LDA run on CsLiTeBr5Cl in P1, No. 1 finished: mixing energy relative to CsLiTeCl6 and CsLiTeBr6 in the P312 structure = -1.237 meV/atom